[r2SCAN] FeIn2O4 (No. 141) (remark: doubtful): density of states within about 0.4 eV of the Fermi level = 0.210 states/eV per atom
[r2SCAN] Mo2Ta3 (No. 139), vanadium atom occupying a Mo lattice site, 1 in 10: density of states within about 0.4 eV of the Fermi level = 0.913 states/eV per atom
[r2SCAN] BiDyPd (No. 216), Cu atom occupying a Pd lattice site, 1 in 8 (remark: doubtful: the cells may be in different spin or electronic states, so their differences needn't come from the stated change): density of states within about 0.4 eV of the Fermi level = 1.097 states/eV per atom, net spin moment of the cell = 38.2 μB, largest spin moment on one atom = 4.733 μB
[LAK] Al4MgPd3Y2 (No. 115): density of states within about 0.4 eV of the Fermi level = 0.539 states/eV per atom
[r2SCAN] CoRh2Sc4Zn (No. 166), La atom occupying a Sc lattice site (next to 1 Co, 4 Rh, 6 Sc and 3 Zn), 1 in 16: density of states within about 0.4 eV of the Fermi level = 0.519 states/eV per atom
[BEEF-vdW] O8RuSr4Ti (No. 65): density of states within about 0.4 eV of the Fermi level = 0.251 states/eV per atom, spin polarisation near the Fermi level = -95.00 %, largest spin moment on one atom = 1.367 μB
[LDA] L12 FePd3, Pt atom occupying a Fe lattice site, 1 in 8: density of states within about 0.4 eV of the Fermi level = 1.148 states/eV per atom, spin polarisation near the Fermi level = -43.08 %, net spin moment of the cell = 30.28 μB, largest spin moment on one atom = 3.206 μB
[r2SCAN+D3(BJ)-ATM+SOC] P2Sc3 (No. 62): density of states within about 0.4 eV of the Fermi level = 0.675 states/eV per atom
[SOGGA11] Au4Ca2Ga3Mg (No. 115), Li atom occupying an Au lattice site (site 1 of 3), 1 in 16: density of states within about 0.4 eV of the Fermi level = 0.471 states/eV per atom
[r2SCAN] CGaTa2 MAX phase, Re atom occupying a Ta lattice site, 1 in 16: density of states within about 0.4 eV of the Fermi level = 0.354 states/eV per atom
[r2SCAN+SOC] C5Ti3WZr (No. 160), neutral W-on-Zr antisite defect, 40-atom cell: density of states within about 0.4 eV of the Fermi level = 0.279 states/eV per atom
[HSE06] ScTeZr (No. 129): density of states within about 0.4 eV of the Fermi level = 0.489 states/eV per atom
[r2SCAN] In5S7 (No. 12): density of states within about 0.4 eV of the Fermi level = 0.159 states/eV per atom
[r2SCAN+rVV10] C2N4Nb5W (No. 44), Ta atom occupying a Nb lattice site (site 1 of 3), 1 in 10: density of states within about 0.4 eV of the Fermi level = 0.308 states/eV per atom
[rVV10] Mo2S8TiW (No. 25): density of states within about 0.4 eV of the Fermi level = 0.329 states/eV per atom
[vdW-DF2] Al3Cu3NbTa (No. 99), neutral Cu-site vacancy (next to 4 Al, 4 Cu and 4 Nb), 32-atom cell: density of states within about 0.4 eV of the Fermi level = 0.608 states/eV per atom